First-principles data

PBEsol+DMFT at 600 K gives CrLuO3 [R-3] (double counting: following, kelvin: 600) a minimum of the magnetic-ion character at the VBM and at the CBM (DMFT, 0 if gapless or if the gap is set by a wide band) of 79 % and a DMFT average long-lived local moment per Cr atom of 2.9 μB.